Simulation summary

[PBEsol] AlGa3In2N6 in Cm, -1.5% biaxial strain parallel to (100): cell parameter a = 17.24 angstrom, b = 3.227 angstrom, c lattice constant = 5.587 angstrom, mass density = 6.207 g/cm3, mean nearest-neighbor separation = 1.942 angstrom, shortest In nearest-neighbour distance = 2.075 angstrom